Calculated properties

According to ωB97M-V/C-PCM//B3LYP-D4 with no outer waters, the aqueous equilibrium [Fe(CH2N5)(H2O)5]⁺ + CH2N5⁻ ⇌ [Fe(CH2N5)2(H2O)4] + H2O (ligand, in any protonation state: 5-aminotetrazolate) (remark: the same calculation in ωB97M-V/SMD missed its lab check) has a log10 of the complex formation constant at 25 °C of 6.3.
According to PBE0-D3(BJ)/SMD//B3LYP-D4 with no outer waters, the aqueous reaction of [Ag(C3H4N2)(H2O)3]⁺ with C3H4N2 to form [Ag(C3H4N2)2]⁺ and 3 H2O (ligand, in any protonation state: pyrazole) (remark: the same calculation in ωB97M-V/SMD missed its lab check; the method's mean absolute error on like measurements is 10.0 log units) has a log10 of the complex formation constant at 25 °C of 7.8.